## Er₃InO (space group Pm3̄m, #221), keeping the Sc₃InO lattice
r2SCAN+SOC results
near-Fermi-level density of states (DOS, window half-width ≈ 0.2 eV): 1.208 states/eV per atom
maximum spin magnetic moment on a single atom: 2.637 μB
magnitude of the largest atomic orbital magnetic moment: 1.051 μB

## Mo₅As₂P₃ (space group P6̄m2, #187)
r2SCAN+SOC results
near-Fermi-level density of states (DOS, window half-width ≈ 0.2 eV): 0.431 states/eV per atom

## NiAlH₆ (space group R3̄, #148)
DFT-r2SCAN results
near-Fermi-level density of states (DOS, window half-width ≈ 0.2 eV): 0.154 states/eV per atom
Voigt–Reuss–Hill shear modulus: 36.99 GPa
Hill Young's modulus EH: 79.74 GPa
elastic tensor component C11: 72.51 GPa
elastic tensor component C12: -13.48 GPa
elastic tensor component C13: 19.40 GPa

## LaPtAsF (space group P4/nmm)
vdW-DF3-opt2 results
near-Fermi-level density of states (DOS, window half-width ≈ 0.2 eV): 0.810 states/eV per atom

## Pt₂Ag₃ (space group R3̄m, #166)
AM05 results
near-Fermi-level density of states (DOS, window half-width ≈ 0.2 eV): 0.385 states/eV per atom

## ScZrO (space group P4/nmm)
DFT-PBEsol results
near-Fermi-level density of states (DOS, window half-width ≈ 0.2 eV): 0.651 states/eV per atom
Voigt–Reuss–Hill shear modulus: 71.03 GPa
Hill Young's modulus EH: 181.7 GPa
elastic tensor component C11: 246.2 GPa
elastic tensor component C12: 86.23 GPa
elastic tensor component C13: 95.85 GPa

## Nb₆IrAl (space group Pm3̄, #200)
r2SCAN+SOC results
near-Fermi-level density of states (DOS, window half-width ≈ 0.2 eV): 0.814 states/eV per atom

## ReB2-type ruthenium diboride
mBEEF results
near-Fermi-level density of states (DOS, window half-width ≈ 0.2 eV): 0.395 states/eV per atom

## Zr₄AgCu (space group P4/mmm, #123)
DFT-r2SCAN results
near-Fermi-level density of states (DOS, window half-width ≈ 0.2 eV): 0.590 states/eV per atom

## La₂PtNiN (space group P4/mmm, #123)
MS-B86bl results
near-Fermi-level density of states (DOS, window half-width ≈ 0.2 eV): 0.741 states/eV per atom

## Nb8Hf (space group I4/mmm), on the lattice of Nb8V
DFT-PBEsol results
near-Fermi-level density of states (DOS, window half-width ≈ 0.2 eV): 1.408 states/eV per atom

## HfPtZnCu (space group I4̄m2, #119)
MVS results
near-Fermi-level density of states (DOS, window half-width ≈ 0.2 eV): 0.429 states/eV per atom
mean magnitude of the group velocity on the Fermi surface: 4.823 10⁵ m/s

## ZrRh₃ (space group Pm3̄m, #221), keeping the TiRh₃ lattice
SCAN results
near-Fermi-level density of states (DOS, window half-width ≈ 0.2 eV): 0.695 states/eV per atom
mean magnitude of the group velocity on the Fermi surface: 5.274 10⁵ m/s

## AuSbSe₂ (space group R3̄m, #166), keeping the AuIrSe₂ lattice
vdW-DF-C09 results
near-Fermi-level density of states (DOS, window half-width ≈ 0.2 eV): 0.070 states/eV per atom

## YRu₂P₂ (space group I4/mmm, #139), shear strain of +3.38% between the [100] and [001] directions
WC results
near-Fermi-level density of states (DOS, window half-width ≈ 0.2 eV): 0.382 states/eV per atom

## RuGe₂ (space group C2/m, #12), under 15 GPa pressure
MGGAC results
remark: doubtful: the average over energy may be far from the value at the Fermi level itself, and can even change the other way
near-Fermi-level density of states (DOS, window half-width ≈ 0.2 eV): 0.145 states/eV per atom

## MgScV₂N (space group P4/mmm, #123)
DFT-HSE06 results
near-Fermi-level density of states (DOS, window half-width ≈ 0.2 eV): 0.562 states/eV per atom

## TaRh₃ (space group P6₃/mmc, #194), keeping the WRh₃ lattice
DFT-r2SCAN results
near-Fermi-level density of states (DOS, window half-width ≈ 0.2 eV): 0.625 states/eV per atom

## TiAg₂Al (space group Fm3̄m, #225)
DFT-HSE06 results
near-Fermi-level density of states (DOS, window half-width ≈ 0.2 eV): 0.410 states/eV per atom
mean magnitude of the group velocity on the Fermi surface: 5.385 10⁵ m/s

## Co3Pt (space group Pm-3m)
AM05 results
near-Fermi-level density of states (DOS, window half-width ≈ 0.2 eV): 1.215 states/eV per atom
mean magnitude of the group velocity on the Fermi surface: 3.294 10⁵ m/s
DOS spin polarization near EF: -63.53 %
Voigt–Reuss–Hill shear modulus: 118.1 GPa
Hill Young's modulus EH: 303.8 GPa
elastic tensor component C11: 326.9 GPa

## WOF₃ (space group Cmcm, #63), +2.4% (100) biaxial strain, out-of-plane dimension fixed
rVV10 results
near-Fermi-level density of states (DOS, window half-width ≈ 0.2 eV): 0.898 states/eV per atom
strain energy per atom: 17.59 meV/atom
avg. in-plane stress (+ = tension): 8.431 GPa

## SnSi₃ (space group Pmma, #51), uniaxial strain ε = -2% along [001]
rMS-RPBEl results
near-Fermi-level density of states (DOS, window half-width ≈ 0.2 eV): 0.092 states/eV per atom
strain energy per atom: 2.646 meV/atom
σ_uniaxial (tensile > 0): -1.863 GPa

## L10 VIr
DFT-r2SCAN results
near-Fermi-level density of states (DOS, window half-width ≈ 0.2 eV): 1.035 states/eV per atom
mean magnitude of the group velocity on the Fermi surface: 4.553 10⁵ m/s

## HfCo2Ag (space group P4/mmm), on the lattice of HfCo2Cu
BLYP results
near-Fermi-level density of states (DOS, window half-width ≈ 0.2 eV): 0.809 states/eV per atom
mean magnitude of the group velocity on the Fermi surface: 2.124 10⁵ m/s
DOS spin polarization near EF: -80.52 %
maximum spin magnetic moment on a single atom: 0.473 μB